Calculated properties

- W5TcAs12 (P-1): r2SCAN energy of formation -0.09 eV per atom
- Fe₂BeAl₃ intermetallic (Fd3̄m): r2SCAN energy of formation -0.20 eV per atom
- Pt4CdGa4Si3 (R3m): r2SCAN energy of formation -0.53 eV per atom
- MoO(PO₄) (Cc): r²SCAN+U energy of formation -2.25 eV per atom
- Cs₉AsTe₃ (P2/m): r²SCAN+rVV10 energy of formation -0.99 eV per atom
- Zr₁₀ON₁₀ (P3): r2SCAN energy of formation -2.01 eV per atom
- ZrCo₃ intermetallic (Cmcm): r2SCAN energy of formation -0.10 eV per atom
- Li₂WSiN₄ (I4̄2m): r²SCAN+rVV10 energy of formation -0.89 eV per atom
- Cs2Pd3Te4 (Fmmm): r²SCAN+rVV10 energy of formation -0.75 eV per atom
- yttrium tungsten molybdenum oxide (Y₃W₃Mo₂O₂₀) (C2/c): r²SCAN+U energy of formation -2.57 eV per atom
- TlCa₆La₆Ga₁₇O₆S₃₆ (P1): HSE06 energy of formation -1.58 eV per atom
- BiAsO₃ (P2₁/c): r2SCAN energy of formation -1.31 eV per atom
- bismuth gallium sulfide (Bi₃GaS₆) (P2₁/m): r²SCAN+rVV10 energy of formation -0.47 eV per atom
- PaV₄₄ intermetallic (I4/mmm): r2SCAN energy of formation 0.00 eV per atom
- tantalum gold carbide (Ta₃Au₂C₂) (R3̄m): r2SCAN energy of formation -0.48 eV per atom
- Ta₂C (tantalum hemicarbide) (Cmce): r2SCAN energy of formation -0.66 eV per atom [lab value: Ta2C (P-3m1): formation enthalpy -210 kJ/mol, or -0.72 eV/atom (298.15 K)]
- Sr3P2H4 (R-3m): r²SCAN+rVV10 energy of formation -0.79 eV per atom
- LaYTeO₆ (P321): r2SCAN energy of formation -2.77 eV per atom
- barium calcium cobalt nitride (BaCaCoN₂) (C2/m): r2SCAN energy of formation -0.66 eV per atom
- rock-salt CaTe (Fm-3m): HSE06 energy of formation -1.85 eV per atom [lab value: formation enthalpy -65 kcal/mol (NaCl type, 298 K)]
- magnesium arsenide (MgAs₂) (I4₁22): r2SCAN energy of formation -0.42 eV per atom
- LiMgCd₃InO₆ (C2/c): r2SCAN energy of formation -1.74 eV per atom
- Mo₃NH₃ (P3̄m1): r2SCAN energy of formation -0.04 eV per atom
- TiMoGa6 (I41/amd): r2SCAN energy of formation -0.27 eV per atom